Computed values

Q: What does HSE06+D3 give for PtHf3S2Se6 in P2/m, #10 (+0.5% uniaxial strain along [010])?
A: The computed energy band gap is 0.9 eV.

Q: What does r2SCAN give for Sr3Ga2O6 in I4/mmm?
A: The average volume per atom is 14 Å3/atom.